DFT results

2H-CdSe (P6₃mc) with Al substituting for 1.39% of the Cd, 2.4×10²⁰ cm⁻³ (non-SOC calculation, ordered array of charge-neutral dopants, undoped r2SCAN+rVV10 cell parameters) was studied in DFT (r2SCAN) (remark: not checked against measurements), where its shift on doping of the lowest level into which the valence band edge splits equals -0.265 eV, its spectral weight of the lowest level into which the valence band edge splits equals 9 %, its shift on doping of the second-lowest level into which the valence band edge splits equals -0.004 eV and its spectral weight of the second-lowest level into which the valence band edge splits equals 89 %. Mg on Si's site in 3C-SiC in F-43m (3C polytype, charge 0, spin 1, about C3v symmetry, nucleus: C with 4 Si at 1.88 to 1.89 Å, 2.92 Å from the atom with the most spin, mean of 6 alike) was studied in r2SCAN on HSE06 geometries (remark: in a test radical the isotropic part was over 25% off the all-electron value), where its isotropic ¹³C hyperfine coupling a equals 6.52 MHz and its axial ¹³C hyperfine coupling b (A∥ = a + 2b) equals 2.85 MHz.